Computed values

| compound | system | method | remark | result |
|---|---|---|---|---|
| amorphous In-Zn oxide (In:Zn = 1:3) | Zn atom (bonded to 4 O; 3.89 Å from the defect) at an O vacancy holding two H (charge +2; as one H on metal and a hydroxyl; the missing O was bonded to 2 In and 2 Zn; nearest metals Zn at 1.8 Å, Zn at 2.3 Å, In at 2.5 Å, In at 2.6 Å and Zn at 2.8 Å) | r2SCAN | such values missed their lab check; a learned potential made the glass | ⁶⁷Zn NQCC (C_Q) 16.3 MHz; asymmetry parameter η of the electric field gradient tensor 0.73 |
| amorphous In-Ga-Zn-O (In:Ga:Zn = 2:1:2) | Zn atom (bonded to 4 O at 1.94 to 2.08 Å) (the higher in coupling of 2 such), melt-quench model no. 1, without defects | r2SCAN | such values missed their lab check; a learned potential made the glass | ⁶⁷Zn NQCC (C_Q) 28.5 MHz; asymmetry parameter η of the electric field gradient tensor 0.86 |
| amorphous In-Ga-Zn oxide (In:Ga:Zn = 2:3:1) | Zn atom (bonded to 4 O at 1.90 to 2.09 Å), defect-free, quenched sample 1 | r2SCAN | such values missed their lab check; a learned potential made the glass | ⁶⁷Zn NQCC (C_Q) 25.6 MHz; asymmetry parameter η of the electric field gradient tensor 0.59 |
| a-GaZnO (Ga:Zn = 5:1) | Zn atom (bonded to 5 O at 2.05 to 2.11 Å), melt-quench model no. 2, without defects | HSE06 on r2SCAN geometries | such values missed their lab check; a learned potential made the glass | ⁶⁷Zn NQCC (C_Q) 11.9 MHz |
| amorphous In-Ga-Zn-O (In:Ga:Zn = 5:1:6) | Zn atom (bonded to 5 O at 1.98 to 2.38 Å), melt-quench model no. 1, without defects | r2SCAN with semicore states | such values missed their lab check; a learned potential made the glass | ⁶⁷Zn NQCC (C_Q) 18.5 MHz |
| amorphous In-Ga-Zn-O (In:Ga:Zn = 3:1:2) | Zn atom (bonded to 4 O; 3.64 Å from the defect) at an O vacancy holding two H (charge 0; as two H on metals; the missing O was bonded to 4 In; nearest metals In at 1.9 Å, In at 2.2 Å, In at 2.4 Å, In at 2.4 Å and Ga at 3.4 Å) | LAK on r2SCAN geometries | such values missed their lab check; a learned potential made the glass | ⁶⁷Zn NQCC (C_Q) 26.2 MHz |
| low-density non-crystalline InGaZnO₄ (mass density 5.53 g/cm³) | Zn atom (bonded to 4 O; 3.98 Å from the defect) at an O vacancy holding two H (charge 0; as two H on metals; the missing O was bonded to 2 In and 1 Zn; nearest metals In at 2.0 Å, Zn at 2.1 Å, In at 2.1 Å, Zn at 3.6 Å and Zn at 3.6 Å) | r2SCAN | such values missed their lab check; a learned potential made the glass | ⁶⁷Zn NQCC (C_Q) 24.3 MHz; asymmetry parameter η of the electric field gradient tensor 0.45 |
| a-GaZnO (Ga:Zn = 1:5) | Zn atom (bonded to 4 O; 4.00 Å from the defect) (the lower in coupling of 2 such) at an O vacancy holding one H (charge -1; as H on metal; the missing O was bonded to 1 Ga and 3 Zn; nearest metals Zn at 1.4 Å, Zn at 1.9 Å, Zn at 2.0 Å, Ga at 2.3 Å and Zn at 3.3 Å) | LAK on r2SCAN geometries | such values missed their lab check; a learned potential made the glass; it may ionize in a larger cell; metals trap two of the electrons, and in HSE06 such forms are almost never as stable as charge +1 | ⁶⁷Zn NQCC (C_Q) -24.8 MHz |
| amorphous In-Ga-Zn-O (In:Ga:Zn = 2:1:3) | Zn atom (bonded to 4 O; 3.34 Å from the defect) at an O vacancy holding one H (charge -1; as H on metal; the missing O was bonded to 1 In, 2 Ga and 1 Zn; nearest metals Ga at 1.3 Å, In at 1.7 Å, Zn at 2.7 Å, Ga at 3.1 Å and Zn at 3.3 Å) | LAK on r2SCAN geometries | such values missed their lab check; a learned potential made the glass; metals trap two of the electrons, and in HSE06 such forms are almost never as stable as charge +1 | ⁶⁷Zn NQCC (C_Q) 16.3 MHz |
| a-GaZnO (Ga:Zn = 1:2) | Zn atom (bonded to 4 O at 1.87 to 2.05 Å), melt-quench model no. 1, without defects | r2SCAN with semicore states | such values missed their lab check; a learned potential made the glass | ⁶⁷Zn NQCC (C_Q) -23.7 MHz |
| amorphous In-Zn oxide (In:Zn = 1:2) | Zn atom (bonded to 3 O; to 4 O without the defect; 3.59 Å from the defect) at interstitial H (charge -1; as a hydroxyl; nearest metals Zn at 2.5 Å, Zn at 2.5 Å, Zn at 2.7 Å, In at 2.9 Å and Zn at 3.1 Å) | LAK on r2SCAN geometries | such values missed their lab check; a learned potential made the glass; it may ionize in a larger cell; metals trap two of the electrons, and in HSE06 such forms are almost never as stable as charge +1; includes a lasting rearrangement of the glass | ⁶⁷Zn NQCC (C_Q) 23.7 MHz |
| a-InZnO (In:Zn = 1:5) | Zn atom (bonded to 4 O at 2.00 to 2.05 Å), melt-quench model no. 1, without defects | r2SCAN | such values missed their lab check; a learned potential made the glass | ⁶⁷Zn NQCC (C_Q) -14.8 MHz; asymmetry parameter η of the electric field gradient tensor 0.40 |
| amorphous In-Ga-Zn-O (In:Ga:Zn = 2:1:1) | Zn atom (bonded to 4 O; 2.63 Å from the defect) at interstitial H (charge -1; as a hydroxyl; nearest metals Ga at 2.3 Å, Ga at 2.4 Å, Zn at 2.6 Å, Zn at 2.6 Å and Zn at 2.6 Å) | LAK on r2SCAN geometries | such values missed their lab check; a learned potential made the glass; it may ionize in a larger cell; metals trap two of the electrons, and in HSE06 such forms are almost never as stable as charge +1 | ⁶⁷Zn NQCC (C_Q) -21.1 MHz |
| amorphous In-Ga-Zn-O (In:Ga:Zn = 4:2:3) | Zn atom (bonded to 4 O; to 5 O without the defect; 2.75 Å from the defect) at interstitial H (charge +1; as a hydroxyl; nearest metals Zn at 2.3 Å, Zn at 2.4 Å, Zn at 2.8 Å, In at 2.9 Å and Zn at 2.9 Å) | HSE06 on r2SCAN geometries | such values missed their lab check; a learned potential made the glass | ⁶⁷Zn NQCC (C_Q) -23.4 MHz |
| amorphous In-Ga-Zn-O (In:Ga:Zn = 1:1:2) | Zn atom (bonded to 4 O; 3.81 Å from the defect) at an O vacancy holding two H (charge +2; as one H on metal and a hydroxyl; the missing O was bonded to 3 In and 1 Zn; nearest metals Zn at 1.9 Å, In at 2.0 Å, In at 2.3 Å, In at 2.9 Å and Zn at 3.7 Å) | r2SCAN | such values missed their lab check; a learned potential made the glass | ⁶⁷Zn NQCC (C_Q) -29.3 MHz; asymmetry parameter η of the electric field gradient tensor 0.69 |
| amorphous In-Ga-Zn-O (In:Ga:Zn = 5:1:3) | Zn atom (bonded to 4 O; 3.92 Å from the defect) at interstitial H (charge -1; as a hydroxyl; nearest metals Zn at 2.4 Å, In at 2.5 Å, In at 2.6 Å, In at 2.9 Å and In at 3.1 Å) | r2SCAN | such values missed their lab check; a learned potential made the glass; it may ionize in a larger cell; metals trap two of the electrons, and in HSE06 such forms are almost never as stable as charge +1; includes a lasting rearrangement of the glass | ⁶⁷Zn NQCC (C_Q) 24.2 MHz; asymmetry parameter η of the electric field gradient tensor 0.41 |
| amorphous In-Ga-Zn-O (In:Ga:Zn = 1:2:1) | Zn atom (bonded to 5 O; to 4 O without the defect; 3.95 Å from the defect) at an O vacancy holding two H (charge 0; as two H on metals; the missing O was bonded to 1 In, 2 Ga and 1 Zn; nearest metals Zn at 1.9 Å, Ga at 2.0 Å, In at 2.2 Å, Ga at 3.0 Å and Ga at 3.2 Å) | HSE06 on r2SCAN geometries | such values missed their lab check; a learned potential made the glass; includes a lasting rearrangement of the glass | ⁶⁷Zn NQCC (C_Q) -20.5 MHz |
| amorphous Ga-Zn oxide (Ga:Zn = 1:1) | Zn atom (bonded to 5 O; 3.76 Å from the defect) at interstitial H (charge -1; as H on metal; nearest metals Ga at 1.6 Å, Zn at 2.4 Å, Ga at 3.0 Å, Ga at 3.2 Å and Zn at 3.3 Å) | LAK on r2SCAN geometries | such values missed their lab check; a learned potential made the glass; usually not the lowest form at this charge | ⁶⁷Zn NQCC (C_Q) 26.1 MHz |
| amorphous In-Ga-Zn-O (In:Ga:Zn = 1:1:4) | Zn atom (bonded to 4 O; 3.32 Å from the defect) at an O vacancy holding two H (charge +2; as one H on metal and a hydroxyl; the missing O was bonded to 4 Zn; nearest metals Zn at 2.0 Å, Zn at 2.3 Å, Zn at 2.3 Å, Zn at 2.3 Å and Zn at 3.5 Å) | HSE06 on r2SCAN geometries | such values missed their lab check; a learned potential made the glass | ⁶⁷Zn NQCC (C_Q) 34.3 MHz |
| amorphous In-Ga-Zn-O (In:Ga:Zn = 1:3:6) | Zn atom (bonded to 4 O; 3.88 Å from the defect) at interstitial H (charge +1; as a hydroxyl; nearest metals Zn at 2.4 Å, Zn at 2.5 Å, Zn at 2.7 Å, Ga at 2.9 Å and In at 2.9 Å) | LAK on r2SCAN geometries | such values missed their lab check; a learned potential made the glass | ⁶⁷Zn NQCC (C_Q) 17.5 MHz |
| a-GaZnO (Ga:Zn = 2:1) | Zn atom (bonded to 5 O; 3.66 Å from the defect) at interstitial H (charge -1; as a hydroxyl; nearest metals Zn at 2.6 Å, Zn at 2.6 Å, Zn at 2.6 Å, Zn at 2.7 Å and Zn at 2.7 Å) | HSE06 on r2SCAN geometries | such values missed their lab check; a learned potential made the glass; metals trap two of the electrons, and in HSE06 such forms are almost never as stable as charge +1; includes a lasting rearrangement of the glass | ⁶⁷Zn NQCC (C_Q) 25.7 MHz |
| amorphous In-Ga-Zn oxide (In:Ga:Zn = 2:2:1) | Zn atom (bonded to 5 O at 1.97 to 2.24 Å), defect-free, quenched sample 5 | r2SCAN with semicore states | such values missed their lab check; a learned potential made the glass | ⁶⁷Zn NQCC (C_Q) -14.1 MHz |